compound	space group	system	experiment	method	result
WMg₃O₆	P2₁/c, no. 14	Mo-on-W substitution (Mo_W), 1 out of 4	-	DSH	theoretical widest gap near the Fermi level 5.282 eV; theoretical gap between filled and empty levels 5.282 eV
AlFeMgO₄	Imma, no. 74	neutral Al-on-Mg antisite defect (Al_Mg), 28-atom simulation cell	-	r2SCAN	theoretical widest gap near the Fermi level 2.069 eV; theoretical gap between filled and empty levels 0.000 eV
Al₃InAsSb₃	Amm2, no. 38	-	-	PBEsol	theoretical widest gap near the Fermi level 0.344 eV; theoretical gap between filled and empty levels 0.344 eV
K2HgGeI6	R3	Au substituting for Hg, 1 in 4	-	r2SCAN	theoretical widest gap near the Fermi level 1.910 eV; theoretical gap between filled and empty levels 0.000 eV
CuAlTe2	I-42d	Ga substituting for Cu, 1 in 10	undoped CuAlTe2 (chalcopyrite, I-42d): band gap = 2.06 eV (300 K)	PBEsol+D3(BJ)	theoretical widest gap near the Fermi level 0.568 eV; theoretical gap between filled and empty levels 0.568 eV
Ga₃In₃Sc₂N₈	P3m1, no. 156	B-on-Ga substitution (B_Ga) (site 1 of 3), 1 out of 12	-	DD-RSH-CAM	theoretical widest gap near the Fermi level 1.617 eV; theoretical gap between filled and empty levels 1.617 eV
Si₂CN₄	Aea2, no. 41	-	-	HSE06	theoretical widest gap near the Fermi level 5.786 eV; theoretical gap between filled and empty levels 5.786 eV
NbInO₄	P2/c, no. 13	Pd-on-In substitution (Pd_In), 1 out of 4	-	HSE12	theoretical widest gap near the Fermi level 2.192 eV; theoretical gap between filled and empty levels 2.192 eV; net spin moment of the cell 1 μB; largest spin moment on one atom 0.649 μB
Cd7STe6	R3m	-	-	HSE06	theoretical widest gap near the Fermi level 1.182 eV; theoretical gap between filled and empty levels 1.182 eV
PbLi₂GeCl₆	R3, no. 146	neutral Ge-on-Li antisite defect (Ge_Li) (site 2 of 2), 40-atom simulation cell	-	r2SCAN	theoretical widest gap near the Fermi level 3.072 eV; theoretical gap between filled and empty levels 0.377 eV
La₂SrO₄	Fd3̄m, no. 227	Sc-on-La substitution (Sc_La), 1 out of 8	-	optB88-vdW	theoretical widest gap near the Fermi level 3.568 eV; theoretical gap between filled and empty levels 3.568 eV
Al₃Ga₂In₂Sb₇	P1, no. 1	Te-on-Sb substitution (Te_Sb) (site 3 of 7), 1 out of 14	-	r2SCAN	theoretical widest gap near the Fermi level 0.705 eV; theoretical gap between filled and empty levels 0.000 eV
Cd₂MgSeTe₂	Imm2, no. 44	Hg-on-Cd substitution (Hg_Cd) (next to 2 Se and 2 Te), 1 out of 10	-	M06-HF	theoretical widest gap near the Fermi level 6.382 eV; theoretical gap between filled and empty levels 6.382 eV
AlIn₅P₄Sb₂	P1, no. 1	Sn-on-In substitution (Sn_In) (site 1 of 5), 1 out of 20	-	r2SCAN+D3(BJ)-ATM	theoretical widest gap near the Fermi level 0.326 eV; theoretical gap between filled and empty levels 0.000 eV
Cd7Se3Te4	R3m	Sb substituting for Se (site 1 of 3), 1 in 9	-	AK13	theoretical widest gap near the Fermi level 1.189 eV; theoretical gap between filled and empty levels 0.191 eV
CdLi₂GeS₄	Pmn2₁, no. 31	-	optical gap = 3.1 eV (diffuse-reflectance spectroscopy)	PBE0	theoretical widest gap near the Fermi level 4.157 eV; theoretical gap between filled and empty levels 4.157 eV